Simulation summary

crystal & symmetry & case & functional & surface energy σ [J/m^2] \\
\hline
CaZnMnN2 & P3m1 & (11-20) surface & r2SCAN & 1.5 \\